DFT (PBEsol) gives Cu4InGa3O8 [P-3m1] (+2.25% shear strain between [11-20] and [0001]) a strain energy Es of 0.513 meV atom⁻¹ and a τ of 0.602 GPa.

DFT (r2SCAN) gives Zn₂Pb [#227] a calculated VBM–CBM gap of 0.00 eV.

DFT (PBEsol) gives WSiC₂ [#156] a bulk modulus K of 234 GPa.

MACE-MPA-0 (machine-learned potential) predicts that zinc telluride (ZnTe) has a bulk modulus K of 46 GPa. In the lab, it shows a bulk modulus of 51 GPa (zincblende).